When BaScAs (barium scandium arsenide) (P4/nmm) is calculated with DFT-r2SCAN, the formation energy is -1.1 eV per atom.